Computed values

Within r2SCAN+rVV10, one C atom on suspended monolayer hexagonal BN with a tetravacancy of one N and its three bonded neighbours (remark: not checked against measurements; roughly relaxed, and needn't be a minimum or a saddle) is found to have an energy with respect to the isolated atom, constrained at the neck of the widest channel of -1.43 eV.
Within r2SCAN with semicore states, an O atom (bonded to 3 In and 1 Zn at 2.14 to 2.30 Å) in non-crystalline In-Zn oxide of metal composition In:Zn = 2:1 (undefected host, quenched structure no. 3) (remark: such values missed their lab check; a learned potential made the glass) is found to have a ¹⁷O QCC (C_Q) of 3.91 MHz.
Within r2SCAN-D4/SMD//B3LYP-D4 with no outer waters, the aqueous conversion of [Ca(SO4)(H2O)7] (square antiprismatic, singlet, ligand bound by 1 sulfuryl O) to [Ca(SO4)(H2O)6] (capped trigonal prismatic, singlet, ligand bound by 1 sulfuryl O) (balanced by liquid water; ligand, in any protonation state: sulfate) (remark: not checked against measurements) is found to have a standard Gibbs energy difference (products − reactants) at 25 °C of -3.8 kJ mol⁻¹.
Within r2SCAN+rVV10, PH3 adsorption on AlN(0001) covered by OH on 0.75 and H2O on 0.25 of the top Al atoms (molecularly adsorbed at 1.00 per nm²) (remark: the slab has an unscreened polarization field; the surface is metastable, as it has a lower form) is found to have a surface distortion energy of 0.05 eV, an adsorbate deformation energy of 0.00 eV, an interaction energy (E_int) of the distorted fragments, adsorbate and surface of -0.29 eV, a nonlocal dispersion contribution to the adsorption energy of -0.12 eV, a change in zero-point energy upon adsorption of 0.05 eV and a highest-frequency harmonic mode of the adsorbate of 2431 cm-1.
gaseous Al(vinyl)Cl2 (name: dichloro(vinyl)aluminium) was studied in binary-encounter-Bethe (BEB) theory on G0W0 levels//ωB97X-D3(BJ) (remark: not checked against measurements), where its peak position of the electron-impact ionization cross section equals 68 eV.
The reaction O-H* + Ti(NMe2)4 → O-Ti(NMe2)3* + HNMe2 (first ligand exchange) on hydroxylated MgO(111), with 13.1 bridging OH per nm² (in-plane supercell area of 0.91 nm²) was studied in HSE06-D3(BJ)//r2SCAN+rVV10 (remark: r2SCAN+rVV10 missed its lab check on barriers; a higher saddle may lie on the way; crowded by its periodic images), where its transition-state energy above the adsorbed reactants equals 0.89 eV, its barrier height measured from the separated reactants equals -0.21 eV, its reverse barrier from the adsorbed products equals 1.21 eV and its overall energy barrier including desorption (largest rise from any state to a subsequent one) equals 0.89 eV.
Within HSE06 on r2SCAN geometries, an O atom (bonded to 1 Ga and 3 Zn; 2.68 Å from the defect) at interstitial H (charge -1; as H on metal; nearest metals Zn at 1.6 Å, Zn at 1.7 Å, Ga at 2.8 Å, Ga at 3.3 Å and Zn at 3.4 Å) in amorphous Ga-Zn oxide (Ga:Zn = 1:1) (remark: such values missed their lab check; a learned potential made the glass; usually not the lowest form at this charge; includes a lasting rearrangement of the glass) is found to have a ¹⁷O QCC (C_Q) of -2.66 MHz.
the (01-12) surface of α (corundum, R-3c) Ga2O3 (with H2O at Δμ = -1.0 eV (relative to the free molecule, 0 K), most stable termination located) was studied in r2SCAN+rVV10 (remark: this method missed its lab check), where its E_surf equals 1.17 J/m^2.
Al_Si substitutional defect in the Si core of a pure-edge Lomer dislocation in CSi (space group F-43m) (Burgers vector 1/2⟨110⟩, line along ⟨110⟩, glide plane (001), core structure: 5/7 ring, one defect per 12.3 Å of line) was studied in r2SCAN (remark: the crystal between the cell's cores is strongly sheared), where its d_NN(Al), bulk, q = -1 equals 1.97 angstrom and its q_Löwdin(Al), bulk, defect charge -1 equals 0.82 e.
Within LDA, o-ZrO2:Ce (Pca2₁, 12.5% of cations) with the dopants filling successive neighbouring cation planes stacked along [100] (unstrained Zr28Ce4O64 supercell) (remark: not checked against measurements) is found to have a VRH bulk modulus of 213 GPa and a G_H of 100 GPa.
Within PBEsol, a freestanding [110]-oriented nanowire, 0.99 nm in diameter, of Ni (space group Fm-3m) (18 atoms per period) is found to have a maximum atomic magnetic moment of 0.73 Bohr magnetons, a lowest signed atom-resolved magnetic moment (positive along the largest moment) of 0.65 Bohr magnetons and a net total of the atom-resolved magnetic moments (18-atom cell) of 12.38 Bohr magnetons.
Within PBEsol on HSE06 geometries, a Mn-on-Ga substitution complexed with a Sc-on-Ga substitution (Mn_Ga–Sc_Ga) in wurtzite GaN (charge 0, spin 2, about Cs symmetry, nucleus: Mn with 4 N at 1.92 to 2.04 Å, part of the defect and with the most spin) (remark: not checked against measurements) is found to have a nuclear quadrupole coupling constant of ⁵⁵Mn of 39.5 MHz.
The etch step (*Ge)SiH2(OH) + HCl(g) → *GeH + SiH2Cl(OH)(g) (HCl breaking the last Si-Ge back bond) on Ge(111), with one H on each top Ge atom (1.25 nm² cell) was studied in r2SCAN+rVV10, where its Si-Cl distance at the transition state (a bond that the reaction forms) equals 2.69 Å, its Ge-H distance at the transition state (a bond that the reaction forms) equals 1.81 Å, its chlorine–hydrogen separation in the transition state for the bond that breaks equals 1.79 angstrom, its silicon–germanium separation in the transition state for the bond that breaks equals 2.74 angstrom and its lower limit of the transition-state imaginary vibrational frequency equals 577 cm-1.
Within HSE06 ΔSCF on r2SCAN+rVV10 geometries, a surface O atom (bonded to 3 Zn, and to Sn of the adsorbate; 0.1 Å below the adsorbate-free surface's top heavy atom) beside the adsorbed product of the step Sn(NMe2)4 → Sn(NMe2)3* + NMe2* on bare wurtzite ZnO(10-10) (coverage 0.75 per nm²) (remark: its lab check passed, but had no case like this; the product may have lower forms) is found to have an E_B(O 1s) (adsorbate-free surface E_vac = 0, calibrated to one experimental line) of 535.49 eV and an O 1s CLS relative to the substrate component of 0.12 eV.
Within r2SCAN, Sc diffusion by exchange with a vacancy in AlRu (space group Pm-3m) (starting from Sc_Ru + V_Ru, lowest-energy pair with Sc moved to the Al site) is found to have a Bader charge of Sc in the lowest-energy configuration of 1.47 e, a μ(Sc) in the lowest-energy state of 0 Bohr magnetons, a ground-state relaxation volume of 7.7 Å3, a closest Sc-Ru contact in the lowest-energy structure of 2.59 angstrom and a closest Sc-Al contact in the lowest-energy structure of 2.83 angstrom.
The band of the C-H stretch of CH3 bonded to Mo and Si (the highest in wavenumber of 3 such; 2 modes per cell) at the reacting site after the step SiHMe3 → SiMe3* + H* on bare Mo(110) (1.1 nm² cell) was studied in rev-vdW-DF2 (remark: the product may have lower forms), where its d_avg of the bonds involved in the stretching mode equals 1.103 angstrom.
Within rev-vdW-DF2 on r2SCAN+rVV10 geometries, the reaction Si-N + HCl → Si-Cl + H-N of one molecule with one Si-N bond in silicon-rich hydrogenated amorphous silicon nitride (SiN:H) with 13% H (modelled as Si52N56H16) (at one 1.75 Å bond picked as typical, with the attacked Si bonded to 1 H and 3 N, and the leaving N to 3 Si at angles of 108° and 133° to the bond) (remark: the same calculation in r2SCAN+rVV10 missed its lab check on reaction energies; the glass is a bond-switching model) is found to have an E(product) − E(empty glass) − E(free molecule) of 0.19 eV.
Within LDA, RP-phase Ba4Ti3O10 (single-domain (001) film, -2% epitaxial strain, I4/mmm phase, parent Ruddlesden-Popper axes a ≤ b, T = 0 K, fixed strain) (remark: the same calculation in r2SCAN+rVV10 missed its lab check; functionals disagree on whether it's polar; the soft mode is very sensitive to the pseudopotentials) is found to have a mean zero-frequency dielectric permittivity ε(0) of 103, a through-thickness static relative permittivity of 53.5, an a-axis static dielectric constant of 128, a b-axis static k value of 128 and a static permittivity ε_c of 53.5.
the reaction Ir(MeCp)(chd)* → Ir(MeCp)* + chd* on Ir(211) precovered with 7.7 NH per nm² (1.82 nm² cell, chd: 1,3-cyclohexadiene) was studied in harmonic transition-state theory on optB88-vdW//rev-vdW-DF2 (remark: the same calculation in rev-vdW-DF2 missed its lab check on clean surfaces' barriers; the barrier may be far too high, as the path may not begin at the reactant's lowest pose; a lower path may have been missed; DFT didn't follow the whole path; may be too fast, as any rise to the separated fragments isn't counted), where its log₁₀ of the reaction probability per gas-surface collision at 300 °C, without blocking by the layer equals -5.9.
An In atom (bonded to 5 O; to 6 O without the defect; 2.57 Å from the defect) at an O vacancy (charge 0; the missing O was bonded to 1 In and 3 Zn; nearest metals Zn at 1.6 Å, Zn at 1.8 Å, Zn at 1.8 Å, In at 2.6 Å and Zn at 3.1 Å) in amorphous In-Zn oxide (In:Zn = 1:3) was studied in r2SCAN (remark: such values missed their lab check, which had only other elements; a learned potential made the glass), where its C_Q (e²qQ/h) of ¹¹⁵In equals 147 MHz and its quadrupolar asymmetry equals 0.12.
Si3H8* → SiH3SiH2SiH2* + H* over Si-terminated tetragonal WSi2(112) in the presence of 4.8 CH3 per nm² (in-plane cell area 1.24 nm²) was studied in harmonic transition-state theory on RPBE//rev-vdW-DF2, where its 300 °C reverse rate constant per site at unit coverages, log10(k/s⁻¹) equals 8.6 and its log₁₀ of the reaction probability per gas-surface collision at 300 °C, without blocking by the layer equals -20.1.
Within HSE06 ΔSCF on r2SCAN+rVV10 geometries, an F atom (in F5W; bonded to W; F-W 1.88 Å) of the adsorbed product of the step WF6 → WF5* + F* on pristine InP (110) facet (adsorbed at an areal density of 0.68/nm²) (remark: not checked against measurements; the product may have lower forms; less sure, as electrons probably drifted into a level that the hole pulls down) is found to have a F 1s XPS chemical shift referenced to the F atom bonded to W in the free WF6 molecule of -4.18 eV.
Within HSE06, As on the Ga site complexed with Ga on the As site (As_Ga–Ga_As) in zinc blende AsGa (space group F-43m) (q = +1, S = 1/2, approximate Cs symmetry) (remark: probably depends on the cell's size; sensitive to the k-mesh) is found to have a N↑ − N↓ summed over all As atoms of 0.42 electrons and a N↑ − N↓ summed over all Ga atoms of 0.57 electrons.
An N atom (bonded to 2 C and Ga; accepting an H bond from O; one of 3 alike) of intact adsorbed Ga(NMe2)3 on hydroxylated α-Al2O3(0001), with 15.3 bridging OH per nm² (coverage 0.73 per nm²) was studied in r2SCAN ΔSCF on r2SCAN+rVV10 geometries (remark: not checked against measurements), where its core-level N 1s binding-energy shift (relative to N bonded to 2 C and Ga in gaseous Ga(NMe2)3) equals -1.25 eV, its initial-state part of the N 1s shift (relative to N bonded to 2 C and Ga in gaseous Ga(NMe2)3) equals -0.47 eV and its final-state (screening) part of the N 1s shift (relative to N bonded to 2 C and Ga in gaseous Ga(NMe2)3) equals -0.78 eV.